Simulation summary

Calculations on the (100) surface of FeCoPtNi [I-4m2] (3.7 Å film) with r2SCAN yield a surface formation energy of 2.36 J/m2.
With r2SCAN, we obtain for the (010) surface of Co2MoSi3Ti3 [Amm2, No. 38] (21.5 Å thick) a surface formation energy of 2.74 J/m2.
With r²SCAN+SOC, we obtain for the (100) surface of CHf2N [P4/nmm, No. 129] (4.8 Å thick) (remark: doubtful: it includes the strain energy of another functional's geometry) a surface formation energy of 3.65 J/m2.
Calculations on the (101) surface of Cu4PdY5 [P4/mmm, No. 123] (10.1 Å thick) with HISS (remark: doubtful: it includes the strain energy of another functional's geometry) yield a surface formation energy of 1.37 J/m2.